HSE06 (partly with r2SCAN force constants) + T-matrix and Boltzmann transport predicts that an interstitial H atom (Hᵢ) in 4H-silicon carbide (4H, q = -1, without phonon-carrier scattering, isotropic average) (remark: the same calculation in r2SCAN missed its lab check on dopants that give free carriers; the defect's scattering is probably a little low) has a lattice thermal conductivity κL (300 K, 1e17 defects/cm³) of 471 W/(m K), a 300 K lattice thermal conductivity at a defect density of 1E18 cm-3 of 466 W/(m K), a κL at 300 K with 1 × 10¹⁹ defects/cm³ of 425 W/(m K), a lattice thermal conductivity at 300 K for a defect concentration of 1 × 10²⁰ cm⁻³ of 290 W/(m K) and a phonon heat conductivity for 1 × 10²¹ defects per cubic centimeter at 300 K of 140 W/(m K). HSE06 on r2SCAN geometries predicts that a Ga atom (bonded to 4 O at 1.81 to 1.89 Å) in non-crystalline Ga-Zn oxide of metal composition Ga:Zn = 1:2 (undefected host, quenched structure no. 2) (remark: such values missed their lab check; a learned potential made the glass) has a ⁷¹Ga quadrupole coupling C_Q (eQV_zz/h) of -8.2 MHz. scalar-relativistic r2SCAN gives the isolated neutral Cu–Bi diatomic system (zero of energy at infinitely separated atoms, lowest electronic state obtained) (remark: not checked against measurements) an interaction energy at a separation of 0.35 Å of 8424.8 eV, an interaction energy at a separation of 0.4 Å of 5793.9 eV, an interaction energy at a separation of 0.45 Å of 4105.8 eV, an interaction energy at a separation of 0.5 Å of 2947.3 eV, an interaction energy at a separation of 0.6 Å of 1555.5 eV and an interaction energy at a separation of 0.7 Å of 873.0 eV. ωB97M-V//ωB97X-D3(BJ) predicts that the dissociation of InCl₂(NC₄H₈) into InCl(NC₄H₈) and Cl in the gas phase (ligand: pyrrolidino) (remark: not checked against measurements) has a bond dissociation energy at 0 K of 3.64 eV. HSE06 ΔSCF on r2SCAN geometries predicts that the metal atom (of those within 4 Å) whose 1s level changes most at an O vacancy (charge +2) in amorphous In-Zn oxide (In:Zn = 1:3) (remark: not checked against measurements; a learned potential made the glass; some sites include a lasting rearrangement of the glass) has a 1σ scatter in ΔEB(Zn 2p) over 15 sites where the atom is Zn of 0.22 eV. HSE06 hybrid DFT gives H interstitial near the m-HfO₂(001)/a-SiO₂ interface (0.6 Å into the monoclinic HfO2 from interface 2, bonded to 1 O at charge +2, bonded to 1 Hf + 1 Si at charge -1, Fermi level at the VBM of monoclinic HfO2, against H2 molecules) (remark: one site in one model; a lower state of another sort isn't counted; the H stays a proton, with its electrons on the stack's own atoms; not checked against measurements) a defect formation energy in charge state 0 of 2.17 eV. r2SCAN+rVV10 gives the reaction [C2F3O2]* + Mo(CO)6 → [C2F3O2]Mo(CO)5* + CO at a full inhibitor layer of CF3COOH (bound by CF3COOH + OH* → C2O2F3* + H2O; 3.4 per nm²) on amorphous SiO2 with 4.1 OH per nm² (1.45 nm² cell) (remark: an unconfirmed saddle; one patch of a glass that a learned potential made; the slab has a lower form) a Bader net atomic charge of the reacting O at the saddle point of -1.21 e, a Bader net atomic charge of the reacting Mo at the saddle point of 1.45 e and a Bader net atomic charge of the reacting C at the saddle point of 1.18 e. r2SCAN+rVV10 gives B-doped wurtzite GaN with B on 16.7% of cation sites ((0001) film, in-plane biaxial strain +3%, a single quasi-random Ga₄₀B₈N₄₈ configuration) a mass per unit volume of 5.727 g/cc, an effective frequency of polar phonons polarized perpendicular to c of 528 cm⁻¹ and an effective polar phonon frequency for E ∥ c of 547 cm⁻¹. ωB97M-V//ωB97X-D3(BJ) predicts that the gas-phase dissociative ionization e⁻ + Pd(allyl)2 → Pd(allyl)⁺ + allyl + 2 e⁻ (remark: not checked against measurements) has a thermodynamic energy threshold E_thr at 0 K of 9.20 eV. HISS gives a peroxide O-O bond arising from self-trapping of holes (net charge +2) in the amorphous In₂O₃ network (within a few Å of an O atom contributing to the VBM, initially threefold coordinated by In (2.06, 2.12, 2.35 Å), electron chemical potential at the CBM, perfect film as reference) (remark: a learned potential made the glass; not checked against measurements, and a related check on crystals missed; one site in one model) a formation energy in charge state +2 of 2.29 eV. RPBE//rev-vdW-DF2 predicts that the reaction SiH3Cl* → SiH2Cl* + H* on Si-terminated tetragonal WSi2(112) (remark: not checked against measurements) has a reaction energy E_rxn, non-interacting separate adsorbates of -1.19 eV. ωB97M-V//ωB97X-D3(BJ) gives the gas-phase dissociation SnH2Et⁺ → SnH2 + C2H5⁺ (remark: not checked against measurements) a dissociation energy at 0 K of 2.57 eV. r2SCAN meta-GGA predicts that N on Ge's site next to interstitial O in diamond-cubic Ge in Fd-3m (at the measured lattice, charge +1) has a Bader charge of one Ge atom 1.4 Å from the defect center of 0.96 e, a Ge Bader charge averaged over 2 atoms located 2.4 Å from the center of the defect of 0.38 e, a Bader charge of one Ge atom 3.1 Å from the defect center of 0.54 e, a Bader charge of one Ge atom 3.3 Å from the defect center of 0.39 e, a Ge Bader charge averaged over 4 atoms located 3.5 Å from the center of the defect of 0.00 e and a Ge Bader charge averaged over 2 atoms located 4.0 Å from the center of the defect of 0.00 e. PBEsol + non-self-consistent spin-orbit coupling on rescaled r2SCAN geometries gives a freestanding nanowire (growth direction [100], diameter 1.06 nm) of tantalum metal in Im-3m (16 atoms per unit cell, T = 300 K, transport along the wire axis) (remark: not checked against measurements; run without spin, though it may be magnetic) a ballistic conductance Gb with EF shifted by -0.2 eV of 9.73 G₀, a ballistic conductance Gb with EF shifted by -0.1 eV of 9.15 G₀, a ballistic conductance Gb with EF shifted by +0.1 eV of 13.8 G₀ and a ballistic conductance Gb with EF shifted by +0.2 eV of 14.0 G₀. PBE0-D3(BJ)/SMD//B3LYP-D4 gives Si-N bond breaking by acid hydrolysis (H₃O⁺ in water, Si3N4 cluster model Si(NHSiH₃)₂(NH₂)-NH₂) (extra explicit waters: 3, etchant: 1 M, mechanism: associative) (remark: this method missed its lab check; the vibrations don't confirm a saddle) a Gibbs free energy of the first transition state (Si-O bond formation) relative to the separated reactants at 25 °C of 6.4 kJ mol⁻¹. r2SCAN+rVV10 predicts that a short-circuited SrRuO₃/PbTiO₃/SrRuO₃ (001) capacitor with a tetragonal P4mm film and SrO-terminated electrodes (25 cation planes thick, ending in TiO2, cubic perovskite SrRuO3 strained to fit the film, abrupt single-domain model, at the interface that the polarization points away from) (remark: not checked against measurements) has a surface density of contacts between the film's Ti and the electrode's O of 6.6 per nm², a minimum d(Ti–O) across the interface (film Ti, electrode O) of 2.19 Å, an average Ti–O contact length (Ti in the film, O in the electrode) of 2.19 Å, a surface density of contacts between the film's O and the electrode's Sr of 26.6 per nm², a minimum d(O–Sr) across the interface (film O, electrode Sr) of 2.58 Å and an average O–Sr contact length (O in the film, Sr in the electrode) of 2.58 Å. PBEsol ΔSCF on r2SCAN+rVV10 geometries predicts that a C atom (bonded to H and 2 C; one of 3 alike) of intact adsorbed pyridine on bare (0001) surface of α-Al₂O₃ (at a coverage of 0.73/nm²) (remark: not checked against measurements; less sure, as electrons probably drifted into a level that the hole pulls down) has a core-level C 1s binding-energy shift (relative to C bonded to H and 2 C in gaseous pyridine, 1.39 and 1.39 Å from its heavy neighbours) of 0.55 eV. PBEsol on r2SCAN geometries predicts that an extra Al atom in amorphous Ni60Nb40 (relaxed from the largest voids, mean over sites) (remark: not checked against measurements; a learned potential made the glass) has an incorporation energy with respect to bulk Al of -0.29 eV and a formation energy of the saddle-point configuration of the lowest-barrier hop, with μ_Al = E(bulk Al) of 1.31 eV. r2SCAN+rVV10//rev-vdW-DF2 predicts that the reaction Mo(acac)3(g) + 9/2 HCHO(g) → Mo(s) + 9/2 C2H2(g) + 21/2 CO(g) + 21/2 H2(g) (acac: acetylacetonate) (remark: this method missed its lab check, putting depositions too far uphill) has an electronic reaction energy ΔEr of 25.44 eV, a reaction free energy ΔG(T = 200 °C, pi = 1 bar for each gas) of 8.95 eV, a reaction free energy ΔG(T = 300 °C, pi = 1 bar for each gas) of 6.11 eV and a reaction free energy ΔG(T = 400 °C, pi = 1 bar for each gas) of 3.26 eV. HSE06 on r2SCAN geometries gives an O atom (of a hydroxyl; neighbours Zn at 2.00 Å (which has 4 O), In at 2.14 Å (5 O), In at 2.15 Å (5 O); H at 0.980 Å; 0.98 Å from the defect) at an O vacancy holding two H (charge +2; as one H on metal and a hydroxyl; the missing O was bonded to 1 In and 3 Zn; nearest metals Zn at 1.7 Å, Zn at 2.2 Å, Zn at 2.2 Å, In at 2.5 Å and Zn at 3.0 Å) in amorphous indium gallium zinc oxide with an atomic ratio of In:Ga:Zn = 2:1:3 (remark: such values missed their lab check; a learned potential made the glass) a ¹⁷O quadrupolar coupling constant C_Q of -5.46 MHz and a η (EFG) of 0.13. DFT-LDA gives Li-Ti co-doped wurtzite GaN with 2.08% Li and 4.17% Ti on the cation sites (fully relaxed, single Ga₄₅Ti₂LiN₄₈ SQS, single domain) (remark: not checked against measurements) a C11 of 348 GPa, a C12 of 137 GPa, a C13 of 104 GPa, a C33 of 379 GPa and a C44 of 91 GPa. HSE06 on r2SCAN geometries gives an H atom (of a hydroxyl; nearest O at 1.001 and 1.65 Å; its O has Ga at 1.87 Å (which has 4 O), In at 2.13 Å (5 O)) at interstitial H (charge +1; as a hydroxyl; nearest metals In at 2.5 Å, Ga at 2.5 Å, In at 2.6 Å, Ga at 3.0 Å and Ga at 3.0 Å) in amorphous indium gallium zinc oxide with an atomic ratio of In:Ga:Zn = 1:2:1 (remark: such values missed their lab check, which had only other elements; a learned potential made the glass; includes a lasting rearrangement of the glass) an electric quadrupole coupling constant C_Q of the ²H nucleus of 0.192 MHz and a η (EFG) of 0.16. ωB97M-V//ωB97X-D3(BJ) predicts that the gas-phase ion-pair formation e⁻ + ZnCl2(NCMe) → ZnCl(NCMe)⁺ + Cl⁻ + e⁻ (NCMe: acetonitrile) (remark: not checked against measurements) has a thermodynamic energy threshold E_thr at 0 K of 6.79 eV. HSE06+rVV10 on r2SCAN+rVV10 geometries predicts that one K atom on a free-standing graphene membrane with a F-terminated nanopore made by removing one six-membered ring, with 6 rim atoms bearing one F each (remark: not checked against measurements) has a penetration barrier through the sheet from the landing site of 2.05 eV. LAK on r2SCAN geometries predicts that an O atom (bonded to 2 In, 1 Ga and 1 Zn; 2.51 Å from the defect) at interstitial H (charge -1; as a hydroxyl; nearest metals Ga at 2.4 Å, In at 2.6 Å, In at 2.6 Å, Zn at 3.0 Å and Ga at 3.2 Å) in amorphous InGaZnO4 (cooled at 270 K/ps) (remark: such values missed their lab check; a learned potential made the glass; it may ionize in a larger cell; metals trap two of the electrons, and in HSE06 such forms are almost never as stable as charge +1; includes a lasting rearrangement of the glass; the sign means little, as η is near 1) has a ¹⁷O quadrupolar coupling constant C_Q of 2.79 MHz. rev-vdW-DF2 gives the (110) face of AlPd in P2₁3 (outer planes as cut: Al/AlPd/Pd/Pd at depths of 0.0/0.7/1.4/1.7 Å) (remark: not checked against measurements) an E_surf of 1.84 J/m^2. B2GP-PLYP-D3(BJ)//ωB97X-D3(BJ) gives the gas-phase dissociative ionization e⁻ + Ru(C4H6)(CO)3 → Ru(CO)3 + 1,3-C4H6⁺ + 2 e⁻ (ligand: butadiene) (remark: not checked against measurements) a thermodynamic energy threshold E_thr at 0 K of 11.70 eV. r2SCAN-D4//ωB97X-D3(BJ) predicts that the reactant complex (RC) of the oxidative addition RhCl(CO)₂(g) + SiH₂Cl₂(g) → Rh(SiH₂Cl)Cl₂(CO)₂(g) (multiplicity = 1) (remark: not checked against measurements) has a H(298 K) − ΣH(free reactants, 298 K) of -77.6 kJ mol⁻¹. DD-r2SCAN predicts that Al on Hf's site next to interstitial H in monoclinic HfO2 in P21/c (net spin 1 μB at charge +1 and 0 μB at charge 0) (remark: the same atoms are lower as another defect; such values missed their lab check) has an Eem for electron capture at q = +1 (vertical, if radiative) of 4.28 eV. r2SCAN meta-GGA gives Si substituting for La (SiLa) in A-type lanthana (net charge -1 e) (remark: such values missed their lab check, which had only other elements) a lanthanum 3d initial-state chemical shift in binding energy, referenced to the perfect lattice and averaged over the 2 atoms in the lower-valued of 2 distinct sets lying 3.3 Å from the centre of the defect of -0.11 eV, an initial-state La 3d core-level binding energy shift relative to the pristine crystal, averaged over 2 atoms at 3.3 Å from the defect center (higher value of 2 inequivalent site types at that distance) of 0.01 eV, an initial-state La 3d core-level binding energy shift relative to the pristine crystal for an atom 3.9 Å from the defect center of 0.09 eV, an initial-state La 3d core-level binding-energy shift relative to the perfect crystal (single atom 4.0 Å from the defect center, lower value of the 2 inequivalent sites at that distance) of 0.03 eV and an initial-state La 3d core-level binding energy shift relative to the pristine crystal for an atom 4.0 Å from the defect center (higher value of 2 inequivalent site types at that distance) of 0.20 eV. ωB97M-V//r2SCAN+rVV10 gives tBuOH adsorbed on Si0.5Ge0.5(100)-(2×1), with one H on each dimer atom (coverage 0.82 per nm², reacted: split into C4H9O (on Si) and H (on Ge), 1 O-H bond opened) (remark: not checked against measurements; one random arrangement of the alloy; other products may be lower) a reaction energy for chemisorption from the gas, with reaction at the surface (negative = exothermic) of -1.07 eV. rev-vdW-DF2 on r2SCAN+rVV10 geometries predicts that one CH4 molecule in non-crystalline SiOCN with 11 atom % H (represented by Si₄₀O₄₀N₁₈C₁₀H₁₄) (remark: not checked against measurements; the glass is a bond-switching model) has a median of ETS − E_gas for permeation over 5 cells (TS: highest point of the easiest path through the glass, gas: free-gas reference state) of 1.41 eV and a median diffusion barrier over 5 cells (highest point on the lowest-barrier path through the glass, relative to the lowest-energy site) of 1.78 eV.